DFT results

PBE gives tetragonal InSn3 (I4/mmm) a ρλ figure of merit for basal-plane transport of 8.099 10⁻¹⁶ Ω m², an out-of-plane (c-axis) ρλ product of 7.353 10⁻¹⁶ Ω m² and a mixing energy relative to In and Sn in the I4/mmm structure of 0.662 meV atom⁻¹. PBE gives tetragonal RuIr (P4/mmm) a ρλ figure of merit for basal-plane transport of 3.920 10⁻¹⁶ Ω m², an out-of-plane (c-axis) ρλ product of 4.061 10⁻¹⁶ Ω m², a VRH Poisson's ratio of 0.224, a polycrystalline P-wave velocity of 6.065 km s⁻¹, a polycrystalline transverse sound velocity of 3.618 km s⁻¹ and a θD^el of 493.1 K.